We ran DFT-r2SCAN on the N-N pair (N_C–N_i) in 4H-SiC (4H polytype, charge +1, Cs symmetry, local vibrational mode: the 2nd highest of 5) and found that its share of the mode's kinetic energy (on the defect's N nearest to C) is 0.75, its share of the mode's kinetic energy (on a Si 1.67 Å from the defect's N) is 0.15, its share of the mode's kinetic energy (on a Si 1.72 Å from the defect's N) is 0.06 and its angle of the motion from the c axis (for the defect's N nearest to C) is 36 degrees.
We ran DFT-PBEsol on migration of the Sc_In–V_In pair in bixbyite In2O3 (Ia-3) (path: the lowest for long-range travel, charge -3) (remark: a rival form or path lies close; not checked against measurements) and found that its lowest principal value of the saddle's elastic dipole less the ground state's orientation average (positive if it expands the crystal) is -3.8 eV, its middle principal value of the saddle's elastic dipole less the ground state's orientation average (positive if it expands the crystal) is 0.6 eV and its highest principal value of the saddle's elastic dipole less the ground state's orientation average (positive if it expands the crystal) is 8.0 eV.
We ran PBEsol ΔSCF on r2SCAN+rVV10 geometries on a C atom (in C4H12NSi; bonded to 3 H and C; one of 2 alike) of the adsorbed product of the step SiH2(NEt2)2 → SiH2(NEt2)* + NEt2* on bare monoclinic HfO2(-111) (coverage 0.76 per nm²) (remark: its lab check passed, but had no case like this; the product may have lower forms) and found that its core-level C 1s binding energy (from the vacuum level of the adsorbate-free surface, calibrated to one measured line) is 290.19 eV.
When CH3CCHCCH3* → CH3CCHCCH2* + H* on Co/Si-terminated CoSi2(110) is calculated with RPBE//rev-vdW-DF2 (remark: not checked against measurements), the reaction energy (each species adsorbed separately) is 0.46 eV.
When NO adsorbed on Ru(0001) precovered with 2.5 acac per nm² (1.59 nm² cell, acac: acetylacetonate) is calculated with r2SCAN+rVV10//rev-vdW-DF2 (remark: the same calculation in rev-vdW-DF2 missed its lab check on clean surfaces), the adsorption energy (negative if bound) is -2.79 eV.
We ran rev-vdW-DF2 on an ordered monolayer of the phosphonic acid C11H23O3P (R-PO(OH)2 → RPO3H* + ½ H2, R = undec-10-enyl) on bare (100)-oriented copper surface (molecules packed at 4.51 per nm², 2 to a cell) (remark: this kind of calculation missed its lab check; such changes were mostly too negative) and found that its change in work function on coating is -0.59 eV.
When a Si dangling bond (backed by two O and one Si) near the interface of SiO2 on Si0.75Ge0.25(110) strained to Si (1.4 Å into the amorphous SiO2 from interface 1, total charge 0, reaction: Si• + H2S → Si-SH + H) is calculated with LC-ωPBE (remark: one path at one site in one model; the bonds that change differ from those named; the released atom ends up bonded, not free; an end point may not be fully relaxed; more than one step, with one saddle converged; the path dips below its start; not checked against measurements), the forward barrier is 0.36 eV.
When S at the O position (S_O) in ordered Hf0.5Zr0.5O2 (Pc) (2Hf+1Zr-coordinated O site (mean 2.11 Å), net spin polarization 1 μB in the +1 charge state and 0 μB in the 0 charge state) is calculated with DFT-r2SCAN (remark: one charge is never the lowest (negative U)), the mass-weighted displacement ΔQ between the charge states (+1/0) is 2.53 amu^½ Å and the largest displacement of an atom between the charge states (+1/0) is 0.21 Å.
When monoclinic HfO2, space group P21/c, doped with lanthanum (12.5% of cation sites) and containing 3.12% compensating oxygen vacancies (epitaxially strained to the (001) plane of the polar phase at +2% biaxial strain, in its own lowest-energy orientation, single Hf28La4O62 SQS) is calculated with DFT (LDA) (remark: not checked against measurements; the polar phase is strongly distorted), the energy relative to the polar Pca21 film is -30.1 meV per formula unit.
We ran r2SCAN+rVV10 on a cluster of 3 Nb atoms on α-cristobalite SiO2(101) with 4.9 surface F per nm² (lowest-energy geometry found, no chemical reaction with the support) (remark: this method missed its lab check; a much lower form may have been missed; rests on an intact structure that is metastable against reacting with the surface; the flat form isn't level) and found that its binding energy per atom against isolated adatoms (positive if bound) is 2.71 eV, its energy to detach one atom as an isolated adatom is 4.12 eV, its energy per atom relative to the bulk metal is 3.61 eV and its binding energy per atom against free atoms (positive if bound) is 3.15 eV.
We ran PBEsol ΔSCF on r2SCAN+rVV10 geometries on a Ti atom (in C6H18N3Ti; bonded to 3 N, and to 2 Co of the surface) of the adsorbed product of the step Ti(NMe2)4 → Ti(NMe2)3* + NMe2* on bare (0001)-oriented cobalt surface (areal coverage of 1.19 per square nanometer) (remark: not checked against measurements; the product may have lower forms; less sure for a transition metal in a compound) and found that its core-level Ti 2p3/2 binding-energy shift (relative to Ti bonded to 4 N in gaseous Ti(NMe2)4, after adding the adsorbate-free surface's work function) is -0.46 eV.
When the Ta impurity in a Σ7 [-111](321) symmetric tilt boundary of FCC Ir (taking the place of iridium atoms, 1.21 solute atoms per square nanometre) is calculated with PBEsol + Landauer transport (remark: the same calculation in r2SCAN missed its lab check on pure metals' clean boundaries; may not be converged), the specific resistance added to the clean boundary's is 0.032 fΩ m², the specific resistance is 0.756 fΩ m², the mean electron reflection probability is 60.4 % and the Landauer conductance per area is 0.7992 ×10¹⁵ S/m².